a shorted capacitor of polar (Pca21) ZrO2 (001) between Ti-ended TiN(111) electrodes (8 cation planes thick, rock-salt TiN strained to fit the film, abrupt single-domain model, polarization counted from cubic fluorite, with 1/2 H added for each outermost cation at its top interface, at the top electrode) was studied in r²SCAN+rVV10 (remark: this method missed its lab check; a band edge is near the Fermi level in r2SCAN+rVV10, so carriers may spill into the film; includes any change in the interface's bonding), where its effective screening length equals 0.006 angstrom.